- inverse spinel NiMn₂O₄ (space group Imma, no. 74): r2SCAN+U rms displacement along one axis at 0 K (Ni) 0.039 Å, rms displacement along one axis at 0 K (Mn) 0.038 Å, rms displacement along one axis at 0 K (O) 0.053 Å
- Sc₂Se₃ (space group R-3m, no. 166), at a temperature of 600 K: r2SCAN+rVV10 frequency below which heat is carried (50%) 57 cm-1, frequency below which heat is carried (90%) 109 cm-1